{"compound": "GaScCa2Te5", "space_group": "Cmc2_1", "method": "r²SCAN+rVV10 shifted to the HSE06 gap", "refractive index extrapolated to infinite wavelength": 3.00, "optical permittivity ε_opt": 8.97, "refractive index at 589 nm": 3.41, "optical anisotropy Δn in the long-wavelength limit": 0.173, "Δn at 589 nm": 0.131, "threshold energy for direct absorption of 1 per micrometer [eV]": 1.41}
{"compound": "Ba3CrPu2O9", "space_group": "P-3m1", "method": "r²SCAN shifted to the HSE06 gap", "refractive index extrapolated to infinite wavelength": 2.31, "optical permittivity ε_opt": 5.33, "refractive index at 589 nm": 2.44, "optical anisotropy Δn in the long-wavelength limit": 0.108, "Δn at 589 nm": 0.612, "threshold energy for direct absorption of 1 per micrometer [eV]": 1.83}
{"compound": "CsNa2Be6B5O15", "space_group": "C2", "method": "r²SCAN shifted to the HSE06 gap", "refractive index extrapolated to infinite wavelength": 1.54, "optical permittivity ε_opt": 2.38, "refractive index at 589 nm": 1.55, "optical anisotropy Δn in the long-wavelength limit": 0.038, "Δn at 589 nm": 0.040, "V-number": 78}
{"compound": "TaLi2O3", "space_group": "Fddd", "method": "r²SCAN shifted to the HSE06 gap", "refractive index extrapolated to infinite wavelength": 2.21, "optical permittivity ε_opt": 4.90, "refractive index at 589 nm": 2.66, "optical anisotropy Δn in the long-wavelength limit": 0.553, "Δn at 589 nm": 0.737, "threshold energy for direct absorption of 1 per micrometer [eV]": 1.82}
{"compound": "BiRbCl4", "space_group": "C2/c", "method": "r²SCAN shifted to the HSE06 gap+SOC", "refractive index extrapolated to infinite wavelength": 1.87, "optical permittivity ε_opt": 3.51, "refractive index at 589 nm": 1.95, "optical anisotropy Δn in the long-wavelength limit": 0.071, "Δn at 589 nm": 0.074, "V-number": 14}
{"compound": "ThK2Br6", "space_group": "P2_1/c", "method": "r²SCAN+rVV10 shifted to the HSE06 gap", "refractive index extrapolated to infinite wavelength": 1.77, "optical permittivity ε_opt": 3.12, "refractive index at 589 nm": 1.80, "optical anisotropy Δn in the long-wavelength limit": 0.010, "Δn at 589 nm": 0.011, "V-number": 32}
{"compound": "Li4Y3ScS8", "space_group": "R-3m", "method": "r²SCAN shifted to the HSE06 gap", "refractive index extrapolated to infinite wavelength": 2.35, "optical permittivity ε_opt": 5.51, "refractive index at 589 nm": 2.47, "optical anisotropy Δn in the long-wavelength limit": 0.099, "Δn at 589 nm": 0.126, "threshold energy for direct absorption of 1 per micrometer [eV]": 3.63}
{"compound": "ThCs2I2Br4", "space_group": "I4/mmm", "method": "r²SCAN+rVV10 shifted to the HSE06 gap", "refractive index extrapolated to infinite wavelength": 1.88, "optical permittivity ε_opt": 3.52, "refractive index at 589 nm": 1.93, "optical anisotropy Δn in the long-wavelength limit": 0.040, "Δn at 589 nm": 0.051, "V-number": 23}